First-principles data

zinc-blende CdTe (F-43m), +1.5% shear strain between [001] and [110] / DFT-HSE06 / average nearest-neighbor distance ⟨d_NN⟩ 2.837 Å / shortest Te nearest-neighbour distance 2.837 Å / distance from tellurium to the furthest atom in its first coordination sphere 2.847 Å
HfSiCSn (R3m), in the unit cell of GeSiCSn / DFT-r2SCAN / average nearest-neighbor distance ⟨d_NN⟩ 2.080 Å / mean distance between the hafnium site and the 4 closest atoms 2.523 Å
Al3PAsSb (Cm), +4.5% shear deformation between [010] and [001] / DFT-HSE06 / average nearest-neighbor distance ⟨d_NN⟩ 2.440 Å / shortest Al nearest-neighbour distance 2.364 Å / distance from aluminum to the furthest atom in its first coordination sphere 2.638 Å
Fr5CuO2Se (P4/mmm), on the lattice of Fr5CuO2Po / DFT-r2SCAN / average nearest-neighbor distance ⟨d_NN⟩ 2.769 Å / mean distance between the selenium site and the 12 closest atoms 4.132 Å
NaPt2S3 (R-3m), on the lattice of NaPt2Se3 / DFT-HSE06 / average nearest-neighbor distance ⟨d_NN⟩ 2.513 Å / mean distance between the sulfur site and the 3 closest atoms 2.383 Å
Zr4Nb3 (I4/mmm), on the lattice of Ta4Nb3 / DFT-r2SCAN / average nearest-neighbor distance ⟨d_NN⟩ 2.842 Å / mean distance between the zirconium site and the 8 closest atoms 2.875 Å
ZrTe2 (zirconium ditelluride) (R-3m), +1% biaxial (0001) strain at constant perpendicular cell length / r2SCAN+D3(BJ) / average nearest-neighbor distance ⟨d_NN⟩ 2.912 Å / shortest Zr nearest-neighbour distance 2.912 Å / distance from zirconium to the furthest atom in its first coordination sphere 2.912 Å
MgHf3O4 (Pm-3m), in the unit cell of MgHf3N4 / DFT-r2SCAN / average nearest-neighbor distance ⟨d_NN⟩ 2.243 Å / mean distance between the oxygen site and the 6 closest atoms 2.243 Å
BaSeBr (Immm), in the unit cell of BaSBr / DFT-r2SCAN / average nearest-neighbor distance ⟨d_NN⟩ 2.971 Å / average first-shell bond length around the Se site 2.406 Å
MgCd2Se2Te (Cm), in the unit cell of MgZn2Se2Te / DFT-r2SCAN / average nearest-neighbor distance ⟨d_NN⟩ 2.511 Å / mean distance between the cadmium site and the 4 closest atoms 2.602 Å
NiCu2Sn2 (P-6m2), +3.6% shear deformation between [1-100] and [0001] / DFT-r2SCAN / average nearest-neighbor distance ⟨d_NN⟩ 2.507 Å / shortest Cu nearest-neighbour distance 2.519 Å / distance from copper to the furthest atom in its first coordination sphere 2.829 Å
LaAuSeTe (R-3m), in the unit cell of LaAgSeTe / DFT-r2SCAN / average nearest-neighbor distance ⟨d_NN⟩ 2.860 Å / mean distance between the gold site and the 4 closest atoms 2.857 Å